Computed values

When the reaction In-O + H2 → In-H + H-O of one molecule with one In-O bond in amorphous phase of In2O3 (one typical reaction site, bond length 2.11 Å, first shell of the attacked In: 5 O, of the leaving O: 4 In at 99°, 117° and 126° to the bond) is calculated with r2SCAN on r2SCAN+rVV10 geometries (remark: barely checked against measurements; a learned potential made the glass; other bonds change too; probably about 0.2 eV too low, to judge by coupled cluster on molecules; the search is unsure in glasses with a metal; reducing the cations instead may be far more favourable), the ETS (vs. free gas + empty glass) is 1.86 eV and the barrier height from the molecule's lowest-energy configuration adjacent to the bond is 0.37 eV.
When the reaction Ru(chd)(CO)3* → Ru(chd)(CO)2* + CO* on Al/Ru-terminated RuAl(110) (chd: 1,3-cyclohexadiene) is calculated with r2SCAN+rVV10//rev-vdW-DF2 (remark: this method puts whole depositions too far uphill; the slab's lower magnetic state isn't used), the reaction energy at infinite separation of the adsorbed species is -0.52 eV.
When an O atom (bonded to 3 Ga; 3.46 Å from the defect) at an O vacancy (charge 0; the missing O was bonded to 2 Ga and 1 Zn; nearest metals Zn at 1.3 Å, Ga at 1.6 Å, Ga at 2.8 Å, Ga at 3.2 Å and Ga at 3.5 Å) in amorphous Ga-Zn oxide (Ga:Zn = 2:1) is calculated with r2SCAN (remark: such values missed their lab check; a learned potential made the glass; includes a lasting rearrangement of the glass), the NQCC C_Q for ¹⁷O is 6.07 MHz and the asymmetry ηQ of the quadrupole coupling tensor is 0.23.
When initially bare monoclinic WO3(001), after replacing 2.8 O per nm² by 2 Br each (1.08 nm² cell) is calculated with r2SCAN+rVV10, the vacuum level shift relative to the unmodified surface, referenced to the electrostatic potential deep in the slab is 0.16 eV.
We ran RPBE on a single aluminum adatom on aluminum (111) with gold on a quarter of the top-layer lattice sites (remark: the same calculation in r2SCAN+rVV10 missed its lab check on metal adatoms; the added element's arrangement is assumed) and found that its Ead, free-atom reference (negative for exothermic adsorption) is -2.391 eV.
We ran r2SCAN on an O atom (bonded to 2 In, 1 Ga and 1 Zn; to 2 In and 1 Ga without the defect; 3.72 Å from the defect) at interstitial H (charge -1; as a hydroxyl; nearest metals Zn at 2.5 Å, Ga at 2.7 Å, Zn at 2.7 Å, In at 2.9 Å and In at 2.9 Å) in amorphous 2:1:3 indium-gallium-zinc oxide (remark: such values missed their lab check; a learned potential made the glass; it may ionize in a larger cell; metals trap two of the electrons, and in HSE06 such forms are almost never as stable as charge +1; includes a lasting rearrangement of the glass) and found that its NQCC C_Q for ¹⁷O is 3.67 MHz and its asymmetry ηQ of the quadrupole coupling tensor is 0.72.
When the band of the rock of CH3 bonded to Si (mixed with the antisymmetric Si-N stretch of N bonded to three Si; skeletal bend at Si bonded to three C and N; the 2nd highest in wavenumber of 4 such; one mode per cell) at the reacting site after the step N-H* + SiMe3(NMe2) → N-SiMe3* + HNMe2 on amorphous Si3N4 with 4.3 NH2 and 4.3 NH per nm² (1.2 nm² cell) is calculated with PBEsol (remark: not checked against measurements; one small patch, and a learned potential made the glass; the product may have lower forms; rough, from few k-points), the in-plane IR intensity per cell (x + y) is 470 km/mol.
When a freestanding 0.64 nm (010) film of AlCu3 in Pmmn, no. 59 (5 atomic planes, both surfaces terminated by mixed Al-Cu layers, b longer than a, at 300 K, conduction along [100]) is calculated with RPBE on rescaled r2SCAN geometries (remark: not checked against measurements), the ballistic conductance per unit width at E − EF = -0.2 eV is 8.97 G₀/nm, the ballistic conductance per unit width at E − EF = -0.1 eV is 9.47 G₀/nm, the ballistic conductance per unit width at E − EF = +0.1 eV is 8.69 G₀/nm and the ballistic conductance per unit width at E − EF = +0.2 eV is 8.13 G₀/nm.
When the aqueous cleavage of the Ga-O bond of Ga(OH)2(H2O)-OSn(OH)3 (a cluster model of an oxide of In, Ga, Zn or Sn, such as IGZO or ITO) by oxalic acid (3 extra explicit H2O, [etchant] = 1 M, incoming ligand coordinates to the metal first) is calculated with PBE0-D3(BJ)/SMD//B3LYP-D4 (remark: this method missed its lab check; includes the metal's uptake of water; the metal may hold too few waters; forms with a further bridge, which can be much lower, were left out), the Gibbs free energy of TS3 (Ga-O bond cleavage) relative to the separated reactants at 25 °C is -67.6 kJ/mol.
We ran r2SCAN on hafnium diffusion by exchange with a vacancy in NNb2 in P-31m, no. 162 (Nb sublattice, paired with V_Nb, rich limits at the elemental references or the onset of spontaneous vacancy formation, other compounds not considered) (remark: this method missed its lab check; diffusion in real samples may be far faster) and found that its Nb-rich activation energy for diffusion via equilibrium vacancies is 6.06 eV and its N-rich activation energy for diffusion via equilibrium vacancies is 4.48 eV.
We ran G0W0@ωB97X-D3(BJ)//ωB97X-D3(BJ) on gaseous InMeBr2 (name: dibromo(methyl)indium) (remark: not checked against measurements) and found that its ionisation energy of occupied level 2, counted from the highest, degenerate levels grouped is 10.5 eV, its ionisation energy of occupied level 3, counted from the highest, degenerate levels grouped is 11.0 eV, its ionisation energy of occupied level 4, counted from the highest, degenerate levels grouped is 11.5 eV, its ionisation energy of occupied level 5, counted from the highest, degenerate levels grouped is 14.3 eV, its ionisation energy of occupied level 6, counted from the highest, degenerate levels grouped is 14.9 eV and its ionisation energy of occupied level 7, counted from the highest, degenerate levels grouped is 22.7 eV.
We ran RPBE//r2SCAN+rVV10 on the etch step (*Ge)SiF3 + F(g) → *Ge• + SiF4(g) (F• breaking the last Si-Ge back bond, from the Si side) on Ge(111) capped by a monolayer of H, one on each topmost Ge (in-plane supercell area: 1.25 nm2) (remark: not checked against measurements; its electronic state is in doubt) and found that its reaction energy ΔE = E(separated products) − E(separated reactants) is -4.42 eV, its reaction energy to the adsorbed products, referenced to the separated reactants, excluding desorption is -4.36 eV and its E_des of the gaseous product is -0.06 eV.
When a C atom (in a molecule with no bond to the surface; bonded to 2 H, O and C) of intact adsorbed BuOH on hydroxylated α-Al2O3(0001) termination with 15.3 μ-OH/nm² (surface coverage 0.73 nm⁻²) is calculated with r2SCAN ΔSCF on r2SCAN+rVV10 geometries (remark: not checked against measurements), the core-level C 1s binding-energy shift (relative to C bonded to 2 H, O and C in gaseous BuOH) is -1.05 eV, the initial-state part of the C 1s shift (relative to C bonded to 2 H, O and C in gaseous BuOH) is -0.17 eV and the final-state (screening) part of the C 1s shift (relative to C bonded to 2 H, O and C in gaseous BuOH) is -0.88 eV.
We ran LC-ωPBE-D3(BJ)/SMD//B3LYP-D4 with no outer waters on the aqueous conversion of [Ti(C2H3O3)(OH)(H2O)4]²⁺ (octahedral, singlet, ligand bound by 1 alcohol O, protonated at carboxyl O) to [TiO(C2H4O3)(H2O)4]²⁺ (octahedral, singlet, ligand bound by 1 carboxyl O, protonated at alcohol O and carboxyl O) (balanced by liquid water; ligand, in any protonation state: glycolate) (remark: not checked against measurements) and found that its standard Gibbs free energy change at 25 °C is 6.2 kJ/mol.
We ran r2SCAN-D4//ωB97X-D3(BJ) on the gas-phase ligand exchange Ir(CH2CHCHCH2)Cp + Al(CH3)3 → Ir(CH2CHCHCH2)(CH3) + Al(CH3)2Cp (remark: not checked against measurements) and found that its 298 K enthalpy of the transition structure for elementary step 1 of 2 on the singlet PES relative to infinitely separated reactants is 68.6 kJ/mol.
When a substitutional bismuth impurity at the carbon site in CMo in P-6m2, no. 187 (chemical potentials bounded by the elemental phases or spontaneous vacancy formation, competing compounds not considered) is calculated with optB86b-vdW on r2SCAN geometries (remark: not checked against measurements), the Bi impurity formation energy in the Mo-rich limit, referenced to bulk Bi is 9.35 eV and the Bi impurity formation energy in the C-rich limit, referenced to bulk Bi is 9.80 eV.